Computed values

* O-doped AlP (F-43m, 6.25% of P sites substituted, 1.5×10²¹ cm⁻³), periodic array of neutral dopants, at the undoped r2SCAN lattice, a competing form, site symmetry -43m: r2SCAN meta-GGA (remark: not checked against measurements) relative energy ΔE with respect to the lowest-energy configuration of site symmetry 3m 0.37 eV, average distance from O to its nearest neighbors 2.110 Å, displacement of the O atom from its ideal lattice site 0.00 Å, net magnetisation per impurity atom 0.87 μ_B